{"compound": "rhombohedral magnesium vanadium oxide MgVO2", "space_group": "R-3m", "method": "r2SCAN+U", "remark": "without LO-TO splitting", "highest zone-center phonon frequency [cm-1]": 573}
{"compound": "cubic Mo-Be compound MoBe", "space_group": "Pm-3m", "method": "r2SCAN, from the Fermi surface", "mean plasma frequency [eV]": 7.80}
{"compound": "GaAlTe2", "space_group": "P-6m2", "method": "r2SCAN+rVV10", "static dielectric constant": 9.4}
{"compound": "ruarsite (AsRuS)", "method": "TASK", "calculated excess of the least direct gap over the band gap in TASK [eV]": 0.33}
{"compound": "tetragonal gallium selenide Ga2Se5", "space_group": "I4/m", "system": "wavelength: 248", "method": "HSE06 with independent particles", "absorption coefficient at 248 nm on HSE06's bands [per μm]": 75.19, "electronic permittivity by independent particles on HSE06's bands": 8.96}
{"compound": "tetragonal iron iridium oxide FeIrO4", "space_group": "I41md", "system": "(1 0 0) face", "method": "r²SCAN", "surface energy [J/m2]": 1.20}
{"compound": "Mn2In2O7", "space_group": "Fd-3m", "method": "r²SCAN", "formation energy [eV/atom]": -1.95}
{"compound": "rhombohedral AlCdSbTe", "space_group": "R3m", "method": "r²SCAN", "calculated least direct gap [eV]": 1.45}